Simulation summary

ZrMo2O8, Nb substituting for Mo in a sheet, 25% Nb by DFT (PBEsol) (remark: doubtful) -> E_vac − E_VBM 8.47 eV
SiP in C2/m, sheet, 2 layers by HSE06@PBE -> E_vac − E_VBM 5.67 eV